Q: What does DFT (PBEsol) give for a (11-20)-oriented surface of ordered Cd₀.₅Hg₀.₅Se (space group No. 156) (6.5 Å thick)?
A: The γ_surf is 0.2 J/m^2.

Task: estimate the PBE+D3(BJ) result for a 2D slab of HfZrS₃Te (space group No. 8) (2-layer).
Answer: cleavage energy 0.4 J/m^2

Task: estimate the DFT (PBEsol) result for the (110) surface of FeCoMnNi (space group P4mm) (8.2 Å film) (remark: doubtful: it includes the strain energy of another functional's geometry).
Answer: γ_surf 2.6 J/m^2

Task: estimate the MS2 result for Sr₂GaTaO₆ (space group No. 87).
Answer: calculated energy band gap 4.4 eV

Q: What does DFT-LDA give for a (11-20)-oriented surface of MgSiN₂ (space group No. 166) (7.1 Å thick)?
A: The ionization potential (IP) is 4.4 eV.

Task: estimate the DFT (PBE) result for a (1 0 0)-oriented surface of CdMnTe₂ (space group No. 31) (9.2 Å thick) (remark: not the ground state).
Answer: CBM depth below vacuum 4.1 eV

Task: estimate the hybrid DFT (HSE06) result for a (11-20)-oriented surface of B₂AsSb (space group No. 160) (8.9 Å thick).
Answer: ionization potential (IP) 5.3 eV

Task: estimate the hybrid DFT (HSE06) result for the (0001) surface of Rh2O3 (space group R-3c) (9.4 Å film).
Answer: calculated energy band gap 1.9 eV
Experiment gives bulk Rh2O3 (I, R-3c) a band gap of 1.4 eV.

Q: What does PET-MAD-S 1.6 (machine-learned potential) give for a neutral missing Ti atom (site 1 of 2) in ordered Zr₀.₄Ti₀.₆N (space group No. 166) (40-atom simulation cell, with respect to the elemental phases)?
A: The defect formation enthalpy ΔHf is 3.5 eV.

Q: What does optB86b-vdW give for PdCuSi4 (space group R-3m)?
A: The density of states within about 0.4 eV of the Fermi energy is 0.314 states/eV per atom.

Task: estimate the DFT-LDA result for Co substituting for Ni in NiSi₂ (space group No. 225) (1-in-16 replacement) (remark: doubtful: it includes the strain energy of another functional's geometry).
Answer: substitution energy E_sub -0.7 eV

Q: What does DFT (PBEsol) give for the (010) surface of LiTaO3 (space group Cmcm) (7.5 Å film)?
A: The γ_surf is 3.1 J/m^2.